Computed values

| formula | space group | case | theory | remark | result |
|---|---|---|---|---|---|
| In4Mn | Im-3m, no. 229 | - | PBE | - | crystallographic density Dx 7.066 g/cm3; mean distance to the closest neighbouring atom 2.697 Å; unit-cell parameter a 6.229 Å; average distance from the In site to its 2 nearest neighbors 2.697 Å |
| AuGaO2 | P4mm | - | rev-vdW-DF2 | - | cell volume per atom 14.4 Å3/atom |
| Cd4SSe2Te | P3m1, no. 156 | ordered P3m1 structure with 10% unlike-atom pairs | Stillinger-Weber (force field) | - | cell volume per atom 28.4 Å3/atom |
| Ge2Au2Te5 | P3m1, no. 156 | ordered P3m1 structure with 43% unlike-atom pairs | PBEsol | - | cell volume per atom 24.7 Å3/atom |
| PbGe7 | Pmm2 | - | PBE | - | cell volume per atom 26.1 Å3/atom |
| chromium(III) fluoride | R-3c, no. 167 | - | WC | doubtful | electron effective mass 3.46 m0 |
| CsInHf2O6 | P4/mmm | - | GW (G₀W₀@PBE) | - | calculated band gap Eg 0.58 eV |
| TiHf2S6 | Immm, no. 71 | - | MACE-MPA-0 (machine-learned potential) | doubtful: it relaxed to a cell whose proportions differ from the given one's by over 8% | E_f -1.16 eV/atom |